Simulation summary

PbSnHg₂As₄ [#121] / GGA-PBEsol / mean density of states in a window of roughly ±0.2 eV centred on EF: 0.182 states/eV per atom / Hill shear modulus: 18.39 GPa / VRH Young's modulus: 49.43 GPa / elastic stiffness constant C11: 69.03 GPa / elastic stiffness constant C12: 44.19 GPa / elastic stiffness constant C13: 45.35 GPa
ordered Li₃As₀.₅P₀.₅ [#187], superlattice with a 1 + 1 repeat / r²SCAN / atomic volume: 15.2 Å3/atom
InMg₇ [#225] / PET-OMAD-S (machine-learned potential) / Hill shear modulus: 16.08 GPa / VRH Young's modulus: 42.58 GPa / elastic stiffness constant C11: 56.45 GPa / elastic stiffness constant C12: 32.29 GPa / elastic stiffness constant C44: 19.48 GPa / Poisson's ratio (Voigt–Reuss–Hill average): 0.324
Pb2SrS3 [Immm] / SOGGA11 (remark: without LO-TO splitting) / highest phonon wavenumber at q = 0 (without LO–TO splitting): 211 cm⁻¹
ordered Na₀.₈Li₀.₂I [#166] / r²SCAN / formation enthalpy: -1.57 eV per atom
rutile SnO₂ [#136], -1% equibiaxial strain in (100) / optB88-vdW / energy relative to the unstrained structure: 1.982 meV per atom / average in-plane stress (tensile positive): -2.424 GPa
HgAg₂SiS₄ [#121] / MS1 / formation enthalpy: -0.31 eV per atom
PbN₃Cl [#11], [001] axis strained uniaxially by +2.4% / SevenNet-l3i5 (machine-learned potential) (remark: doubtful: it relaxed to a cell whose proportions differ from the given one's by over 8%) / energy relative to the unstrained structure: 0.668 meV per atom / axial stress under uniaxial loading (tensile positive): 0.473 GPa
NiSi2 [I4/mcm] / GGA-PBEsol / room-temperature resistivity: 13.8 μΩ·cm [experimental value: NiSi2 (Fm-3m): resistivity = 50 μΩ cm (approximate value, silicide formed at 750 C)]
full-Heusler TaFe2Al [Fm-3m] / DFT-LDA (remark: doubtful: it includes the strain energy of another functional's geometry) / formation enthalpy: -0.53 eV per atom
BaMg2As2 [I4/mmm] / WC / calculated direct gap Eg,dir: 1.074 eV
MoMg₃P₄ [#31] / r²SCAN (remark: without LO-TO splitting) / highest phonon wavenumber at q = 0 (without LO–TO splitting): 427 cm⁻¹